First-principles data

Crystal  Symmetry  Case  Functional  Remark  Result
reaction of adsorbed cyclo[C(CHC)CHCHCHCH] with adsorbed O to adsorbed cyclo[C(CC)CHCHCHCH] and OH on Mo(110)  -  -  harmonic transition-state theory on RPBE//rev-vdW-DF2  -  common logarithm of the rate constant of the forward reaction in s⁻¹ per site, at 200 °C and unit coverages -6.0; common logarithm of the rate constant of the forward reaction in s⁻¹ per site, at 300 °C and unit coverages -2.6; common logarithm of the rate constant of the forward reaction in s⁻¹ per site, at 400 °C and unit coverages -0.2; lg(k$_{rev}$/s⁻¹) at 300 °C, site-normalised, unit coverages 5.5
I-loss channel forming SiClI⁻ in DEA to gaseous SiClI$_2$  -  -  PBE0-D3(BJ)//ωB97X-D3(BJ)  not checked against measurements  thermodynamic energy threshold E$_{thr}$ at 0 K 0.09 eV
m-HfO$_2$  -  chromium atom occupying a hafnium lattice site, charge -2, spin 2, about C1 symmetry, nucleus: O with 2 Hf at 1.99 to 2.07 Å and 1 Cr at 2.00 Å, 2.0 Å from the atom with the most spin  PBEsol on HSE06 geometries  -  isotropic hyperfine interaction with the oxygen-17 nucleus 3.10 MHz; ¹⁷O dipolar hyperfine coupling T (A∥ = a$_{iso}$ + 2T) 0.50 MHz; local spin population from Voronoi analysis 0.033 electrons
diamond cubic Si  Fd-3m  As on Si's site next to Pt on Si's site, charge -1, spin 1, about C3v symmetry, nucleus: Si with 3 Si at 2.34 to 2.36 Å and 1 As at 2.37 Å, 3.88 Å from the atom with the most spin, mean of 3 alike  r2SCAN on HSE06 geometries  the ground state is unsure; sensitive to the k-mesh; rough, as it's sensitive to the k-mesh; the isotropic part lacks core polarization  isotropic hyperfine constant a(²⁹Si) -11.0 MHz; ²⁹Si anisotropic hyperfine parameter b (with A∥ = a + 2b) -1.23 MHz
Sr$_3$Al$_2$Sn$_2$  Immm, no. 71  r2SCAN-optimized geometry with lattice parameters a < b < c  DFT (PBEsol)  -  (ρ₀λ)_a, constant mean free path 26.8 ×10⁻¹⁶ Ω m²; ρ₀λ product along b (constant mean free path approximation) 38.5 ×10⁻¹⁶ Ω m²; ρλ along the c axis at constant λ 236 ×10⁻¹⁶ Ω m²; ratio λ/⟨σ⟩ of mean free path to direction-averaged conductivity (constant λ) 44.4 ×10⁻¹⁶ Ω m²
gaseous Zn(CF3)⁺  -  singlet, cation of: (trifluoromethyl)zinc  ωB97X-D3(BJ)  -  zinc–carbon distance 2.097 Å
chlorine on oxygen's site in a stack of monoclinic HfO$_2$(001) sandwiched between TaN(001) electrodes  -  interface 1, 2.2 Å from the electrode's outermost plane, site bonded to 2 Hf and 1 Ta, 7.5×10¹³ /cm²  DFT (PBEsol)  one site in one model  Bader electron transfer from the defect to the electrode 0.24; charge state of the Cl atom by Bader charge partitioning -0.73 e
the second transition state in the aqueous cleavage of the Si-C bond of Si(OH)3-CH2SiH3 (a cluster model of SiC or SiCO) by HF  -  1 further explicit water, etchant at 1 mol/L, dissociative path; at this point: Si-F forms and 2 H transfers  B3LYP-D4/C-PCM  -  r(Si–C_leaving) 3.758 Å; magnitude of the imaginary vibrational frequency 112 cm-1; interatomic distance r(Si-F) for the developing bond 2.648 Å; forming bond–leaving group bond angle 135 degrees
amorphous 3:1:2 indium-gallium-zinc oxide  -  12 O atoms (those within 4 Å of the defect) at an O vacancy (charge 0; the missing O was bonded to 2 In, 1 Ga and 1 Zn; nearest metals In at 1.5 Å, In at 1.7 Å, Ga at 2.3 Å, Zn at 2.9 Å and Ga at 3.4 Å)  r2SCAN meta-GGA  not checked against measurements; a learned potential made the glass; includes a lasting rearrangement of the glass  mean O 1s ΔBE (initial state, same atoms, defective minus defect-free) 0.01 eV
single Zr atom on freestanding monolayer 1H-MoS$_2$ with one Mo and three adjacent S atoms removed from the upper face  -  -  rev-vdW-DF2 on r2SCAN+rVV10 geometries  the same calculation in r2SCAN+rVV10 missed its lab check  E$_{ads}$ at the most favorable site, referenced to the isolated atom, positive for binding 8.50 eV; relative energy of the deepest site (zero: adatom on pristine sheet) -5.10 eV
rhombohedral LaAlO$_3$  -  C$_\text{i}$ diffusion, path: the lowest for long-range travel within one plane, charge +4  HSE06 hybrid DFT  rough, as the host's stress is far from linear; a rival form or path lies close; depends on the cell's size; not checked against measurements  activation volume for migration (positive when the barrier increases with pressure) 3.6 Å³; rate of change of the diffusion barrier with equibiaxial tensile strain in the (001) plane 156 meV/%; minimum strain derivative of the migration barrier over orientations, uniaxial stress along [100] (tensile strain positive) -56 meV/%; max. dE_m/dε over orientations (uniaxial stress ∥ [100], tensile ε > 0) 162 meV/%
Fe(CO)$_4$⁻ + CO⁺ ion-pair channel of gas-phase Fe(CO)$_5$ under electron impact  -  -  B2GP-PLYP-D3(BJ)//ωB97X-D3(BJ)  not checked against measurements; the double hybrid and the other functionals disagree; spin-contaminated  thermodynamic energy threshold E$_{thr}$ at 0 K 15.32 eV
reactant complex (RC) for the ligand-exchange reaction MoOCl$_3$ + BH$_3$ → MoH(O)Cl$_2$ + BH$_2$Cl in the gas phase  -  calculated as a doublet  ωB97X-D3(BJ)  -  N$_α$ − N$_β$ on the first reactant fragment 0.99
wurtzite AlN  -  complex formed by an oxygen atom occupying a nitrogen lattice site and a sulfur atom occupying a nitrogen lattice site, charge state 0  r2SCAN meta-GGA  such values missed their lab check  N 1s binding energy shift relative to defect-free bulk in the initial-state approximation (single atom 5.0 Å from the defect centre) 0.28 eV
initially bare α-Al$_2$O$_3$(0001) slab carrying 5.1 adsorbed HF per nm²  -  in-plane supercell area: 1.37 nm2  r2SCAN+rVV10  a rebuilt layer, which a real surface needn't reach  mean Bader charge before the modification, lifted surface O bonded to 1 H of the added atoms -1.71 e; mean q$_{Bader}$(O) after modification, lifted surface O bonded to 1 added H atoms -1.48 e; average length of the intact O–Al back bonds before surface modification (lifted surface O bonded to 1 added H) 1.687 Å; mean intact O–Al back-bond length after modification for a raised surface O atom bound to 1 added H 1.789 Å
one Al atom on free-standing monolayer 1T-SnS2 with one S vacancy in the upper face  -  -  HSE06+rVV10 on r2SCAN+rVV10 geometries  not checked against measurements; may not be converged; a trap on the path costs more to leave; from below, a trap on the path costs more to leave; the highest hop lies on one face, not in the crossing  E$_a$ for penetration of the sheet from above, from the landing site 0.96 eV; activation energy for passing through the sheet from below, starting from the landing site 2.46 eV
amorphous 1:3:2 indium-gallium-zinc oxide  -  24 Zn atoms, quenched structure 3, no defects  r2SCAN meta-GGA  not checked against measurements; a learned potential made the glass  rms deviation of per-atom initial-state Zn 1s shifts from their mean 0.33 eV; most negative Zn 1s core-level binding-energy shift from the average (initial-state approximation) -0.68 eV; largest positive deviation of the initial-state Zn 1s core-electron binding energy (CEBE) from its mean over the atoms 0.72 eV
GaN  P6$_3$mc, no. 186  Ni_i at the core of the mixed threading dislocation with b = 1/3⟨11-23⟩, b = 1/3⟨11-23⟩, line direction [0001], slip plane (1$\bar{1}$00), lowest-energy core found, one defect every 10.4 Å along the line  dielectric-dependent r2SCAN hybrid on r2SCAN geometries  the same calculation in r2SCAN missed its lab check in Si; the core shifts or is rebuilt, so it depends on the defects' spacing; may not be converged with the cell's size  segregation energy to the dislocation for charge state +1, sign chosen so that positive means attraction 4.32 eV
Ir  Fm$\bar{3}$m, no. 225  substitutional iron  r2SCAN meta-GGA  -  defect relaxation volume (216-site supercell) -1.6 Å³; d$_{min}$(defect–Ir) 2.70 Å; Q$_{Bader}$(Fe), defect atom 0.89 e; on-site magnetic moment of the Fe point defect, component along the net moment of the supercell 3.17 Bohr magnetons
interstitial H in amorphous In-Ga-Zn oxide (In:Ga:Zn = 1:1:2)  -  162-atom sample no. 3  HSE06 + transition-state theory with r2SCAN prefactors  a learned potential made the glass; the activation energy is too high, to judge by measurements  log D (base 10, D in cm²/s) for the +1 charge state at 100 °C -15.4; log D (base 10, D in cm²/s) for the +1 charge state at 200 °C -12.5; log D (base 10, D in cm²/s) for the +1 charge state at 300 °C -10.5; log D (base 10, D in cm²/s) for the +1 charge state at 400 °C -9.2
gas-phase dissociation SiEtCl2 → SiEtCl + Cl  -  -  B2GP-PLYP-D3(BJ)//ωB97X-D3(BJ)  not checked against measurements  dissociation energy at 0 K 3.40 eV
amorphous 4:1:1 indium-gallium-zinc oxide  -  O atom (bonded to 4 In at 2.15 to 2.21 Å), quenched structure 4, no defects  HSE06 on r2SCAN geometries  such values missed their lab check; a learned potential made the glass  nuclear quadrupole coupling constant C_Q of ¹⁷O 2.22 MHz
dangling bond on oxygen bridging two aluminum atoms, with hydrogen introduced, near the interface of an amorphous Al$_2$O$_3$ film on a single layer of MoS$_2$  -  2.0 Å from interface 2 on the amorphous Al$_2$O$_3$ side  HSE06+D3(BJ)  one site in one model; the defect moves or rebonds away from this site; a lower structure may be missing; a lower state of another sort isn't counted; not checked against measurements  binding energy (positive if bound) relative to interstitial H 6.5 Å into the amorphous Al2O3 (Fermi level at the VBM of monolayer MoS2) 0.73 eV
clean ruthenium (0001) surface  -  ordered monolayer of the alcohol C18H38O (R-OH → RO* + ½ H2, R = octadecyl)  r2SCAN+rVV10 on rev-vdW-DF2 geometries  not checked against measurements; a small difference, which magnifies errors  differential reaction energy per molecule from 3.97 to 4.54 molecules/nm² (negative = favorable) -2.4 eV; differential reaction energy per molecule from 4.54 to 5.29 molecules/nm² (negative = favorable) -1.0 eV